Calculated properties

reaction C2H5* → C2H4* + H* on Si-terminated ZrSi2(021) (axes c < a < b) by optB88-vdW//rev-vdW-DF2 (remark: the same calculation in rev-vdW-DF2 missed its lab check) -> E<sub>TS</sub> − E<sub>IS</sub>, with the adsorbed reactant as initial state 1.62 eV
the reaction B2* → 2 B* on Si-terminated C54-TiSi2(111) by r²SCAN+rVV10//rev-vdW-DF2 (remark: the same calculation in rev-vdW-DF2 missed its lab check; the saddle has no imaginary mode on a rigid slab; the surface itself rearranges; the barrier may be too low, as DFT didn't follow the whole path) -> E<sub>TS</sub> − E<sub>IS</sub>, with the adsorbed reactant as initial state 1.67 eV
amorphous InGaZnO4 of low density (5.53 g/cm³), nearest metal to an H on metal at an O vacancy holding two H (charge 0) by r²SCAN ΔSCF (remark: not checked against measurements; a learned potential made the glass; some sites include a lasting rearrangement of the glass) -> Zn 2p core-level binding energy shift relative to the Zn average in the defect-free film (maximum over 4 sites where the atom is Zn) 0.49 eV, intersite spread in the chemical shift of the Zn 2p photoelectron binding energy (1σ, restricted to the 4 sites where that atom is Zn) 0.25 eV
wurtzite Al<sub>0.75</sub>Sc<sub>0.25</sub>N with 4.17% Y on the cation sublattice, no applied stress, one quasirandom Al<sub>34</sub>Sc<sub>12</sub>Y<sub>2</sub>N<sub>48</sub> supercell, single-domain homogeneous reversal by way of the h-BN-type structure by DFT (r2SCAN) -> spontaneous polarization P<sub>s</sub> (half the switched charge along c) 114.1 μC/cm2
amorphous InGaZnO_x (In/Ga/Zn molar ratio 1/2/1), O atom (bonded to 2 In and 2 Zn at 1.94 to 2.15 Å), pristine, quenched model 1 by DFT (r2SCAN) (remark: such values missed their lab check; a learned potential made the glass; the sign means little, as η is near 1) -> C_Q (e²qQ/h) of ¹⁷O 1.39 MHz, quadrupole asymmetry parameter η 0.98
amorphous Si<sub>2</sub>N<sub>2</sub>O with surface coverages of 1.7 nm⁻² for NH<sub>2</sub>, 3.4 nm⁻² for OH and 3.4 nm⁻² for NH, reaction GeH4 → GeH3* + H* (with the H going to the surface's N or O, opening one of the surface's Si-N bonds), in-plane cell area 1.18 nm² by r²SCAN+rVV10 (remark: its edge-sharing tetrahedra may be unusually reactive; one patch of a glass that a learned potential made; the slab has a lower form) -> d_H-N (new bond, product state) 1.01 Å, d_Ge-Si (new bond, product state) 2.38 Å
CHCOH on the (111) surface of nickel by rev-vdW-DF2 -> shortest interfacial C–Ni bond, adsorbate C to surface Ni 1.95 Å, carbon–hydrogen bond length in the adsorbate 1.10 Å, internal C-C bond length of the adsorbate 1.42 Å, carbon–oxygen bond length in the adsorbate 1.36 Å, oxygen–hydrogen bond length in the adsorbate 0.98 Å
non-resonant production of the fragment ion pair Ir⁺ + PF<sub>3</sub>⁻ by electron impact on gaseous Ir(PF<sub>3</sub>) by ωB97M-V//ωB97X-D3(BJ) (remark: not checked against measurements; a ground state's spin is unsure) -> thermochemical threshold E<sub>th</sub>(0 K) 11.64 eV